DFT results

crystal	space group	case	functional	remark	result
NiCuO2	R-3m, rhombohedral	-	r2SCAN meta-GGA	-	density of states within about 0.2 eV of the Fermi level 0.447 states/eV per atom; mean Fermi velocity 2.584 10⁵ m/s; spin polarisation near the Fermi level 99.98 %; largest spin moment on one atom 1.079 μB
Zr4PSe5	C2/m	+2.4% biaxial strain in the (001) plane, other dimensions held	GFN1-xTB (tight binding)	-	density of states within about 0.2 eV of the Fermi level 3.951 states/eV per atom; energy relative to the unstrained cell 12.28 meV/atom; mean in-plane stress, positive in tension 2.973 GPa
Pt4Mg2B	Cmmm, orthorhombic	at 12 gigapascals	WC	-	density of states within about 0.2 eV of the Fermi level 0.285 states/eV per atom
NbSrAsO2	P4/mmm, tetragonal	-	MVS	-	density of states within about 0.2 eV of the Fermi level 0.054 states/eV per atom
SnMoS2Se2	Pm	at 8 GPa	DFT-LDA	-	density of states within about 0.2 eV of the Fermi level 0.480 states/eV per atom
Mn2EuLaO6	P4/mmm, tetragonal	-	DFT (PBEsol)	-	density of states within about 0.2 eV of the Fermi level 1.246 states/eV per atom; spin polarisation near the Fermi level 81.07 %; largest spin moment on one atom 6.421 μB
Mn2U	Fd-3m, cubic	-	r2SCAN meta-GGA	doubtful	density of states within about 0.2 eV of the Fermi level 1.119 states/eV per atom; spin polarisation near the Fermi level -56.73 %; largest spin moment on one atom 3.001 μB
AlSbSe4	P2/m, monoclinic	-	r²SCAN+D3(BJ)	-	density of states within about 0.2 eV of the Fermi level 0.426 states/eV per atom
Co4Al3Si	P4/mmm	at 10 GPa	r2SCAN meta-GGA	-	density of states within about 0.2 eV of the Fermi level 0.292 states/eV per atom; spin polarisation near the Fermi level 58.31 %; largest spin moment on one atom 0.674 μB
WAs2	I4/mcm, tetragonal	-	DFT-LDA	-	density of states within about 0.2 eV of the Fermi level 0.625 states/eV per atom
Ag	Im-3m, cubic	-	HSE06 hybrid DFT	-	density of states within about 0.2 eV of the Fermi level 0.244 states/eV per atom; mean Fermi velocity 16.11 10⁵ m/s
ordered Cd0.8Hg0.2Se	I4/mmm, tetragonal	-	GAM	-	density of states within about 0.2 eV of the Fermi level 0.399 states/eV per atom
Co5Ni3Pt2	Amm2	-	HISS	-	density of states within about 0.2 eV of the Fermi level 0.292 states/eV per atom; spin polarisation near the Fermi level -28.93 %; largest spin moment on one atom 2.293 μB
Cu5NiPt4	P4/mmm, tetragonal	biaxially strained by -1% in the (001) plane	TM	doubtful	density of states within about 0.2 eV of the Fermi level 0.958 states/eV per atom; spin polarisation near the Fermi level -22.72 %; largest spin moment on one atom 0.356 μB
Cu3Ni2Pt	Amm2, orthorhombic	-	r2SCAN meta-GGA	-	density of states within about 0.2 eV of the Fermi level 0.655 states/eV per atom
Co4Mn3Ge	P4/mmm, tetragonal	-	WC	-	density of states within about 0.2 eV of the Fermi level 0.615 states/eV per atom; spin polarisation near the Fermi level 85.72 %; largest spin moment on one atom 3.069 μB
AlRb2F6	P-3m1, trigonal	at 15 gigapascals	DFT (PBEsol)	-	density of states within about 0.2 eV of the Fermi level 1.423 states/eV per atom; shear modulus (Hill average) 23.31 GPa; Young's modulus (Hill average) 64.98 GPa; elastic constant C11 140.3 GPa; elastic constant C12 86.99 GPa; elastic constant C13 82.80 GPa
BiNb2N6	C2/m, monoclinic	with the lattice vectors of Nb2BiO6	r2SCAN meta-GGA	-	density of states within about 0.2 eV of the Fermi level 0.936 states/eV per atom
Cu4AgSc	F-43m, cubic	-	HISS	-	density of states within about 0.2 eV of the Fermi level 0.425 states/eV per atom
SbSe2	P-3m1, trigonal	-	HSE06+D3(BJ)	-	density of states within about 0.2 eV of the Fermi level 0.432 states/eV per atom; mean Fermi velocity 5.787 10⁵ m/s
Cr2V3	I4/mmm, tetragonal	-	HLE17	-	density of states within about 0.2 eV of the Fermi level 1.049 states/eV per atom
cubic TaC	-	-	DFT-LDA	-	density of states within about 0.2 eV of the Fermi level 0.307 states/eV per atom; mean Fermi velocity 9.624 10⁵ m/s
Ru2MoNb3	P4/mmm, tetragonal	uniaxial [001] strain of +0.75%	revTPSS	doubtful: the k-mesh, or the interpolation on it, may be too coarse	density of states within about 0.2 eV of the Fermi level 0.770 states/eV per atom
NbHfSe2Te2	Cm, monoclinic	-	rVV10	-	density of states within about 0.2 eV of the Fermi level 0.537 states/eV per atom; shear modulus (Hill average) 21.43 GPa; Young's modulus (Hill average) 53.25 GPa; Poisson's ratio (Hill average) 0.242
InAuNi	Imma, orthorhombic	uniaxial [010] strain of -0.8%	MS-B86bl	-	density of states within about 0.2 eV of the Fermi level 0.471 states/eV per atom
GdPdGa	P-62m	-	PBEsol+SOC	-	density of states within about 0.2 eV of the Fermi level 0.718 states/eV per atom; largest spin moment on one atom 6.763 μB; largest orbital moment on one atom, in size 0.049 μB
PdWZr6	I4/mmm, tetragonal	with the lattice vectors of Nb6WPd	r2SCAN meta-GGA	-	density of states within about 0.2 eV of the Fermi level 1.128 states/eV per atom; shear modulus (Hill average) 46.74 GPa; Young's modulus (Hill average) 130.1 GPa; elastic constant C11 265.9 GPa; elastic constant C12 161.7 GPa; elastic constant C13 177.2 GPa
Zr3In2Ga	P4/mmm	-2.25% uniaxial strain along [100]	optB86b-vdW	-	density of states within about 0.2 eV of the Fermi level 0.758 states/eV per atom
AlPd2Pt	Fmmm, orthorhombic	uniaxial [100] strain of +1%	r²SCAN-L	-	density of states within about 0.2 eV of the Fermi level 0.548 states/eV per atom
Cu3Co	I4/mmm, tetragonal	-	DFT (PBEsol)	-	density of states within about 0.2 eV of the Fermi level 1.227 states/eV per atom; mean Fermi velocity 1.835 10⁵ m/s; spin polarisation near the Fermi level -74.75 %; largest spin moment on one atom 1.337 μB; magnetocrystalline anisotropy (positive for an easy axis) 0.028 meV/atom; magnetocrystalline anisotropy per volume (positive for an easy axis) 0.402 MJ/m³
In3Fe2	P-3m1, trigonal	biaxially strained by -1% in the (0001) plane	DFT (PBEsol)	-	density of states within about 0.2 eV of the Fermi level 0.539 states/eV per atom; spin polarisation near the Fermi level -48.17 %; largest spin moment on one atom 2.228 μB; energy relative to the unstrained cell 3.080 meV/atom; mean in-plane stress, positive in tension -2.346 GPa
Ni2Pt2CoFe	P-6m2, hexagonal	at 6 gigapascals	DFT (PBEsol)	-	density of states within about 0.2 eV of the Fermi level 0.834 states/eV per atom; spin polarisation near the Fermi level -64.22 %; largest spin moment on one atom 2.837 μB